Mn$_5$Sb [Cmmm] by r²SCAN -> field gradient Vzz (Sb) 3.93 ×10²¹ V/m², field gradient's asymmetry (Sb) 0.34, quadrupole coupling size (Sb) 51.6 MHz, highest NQR line (Sb) 15.1 MHz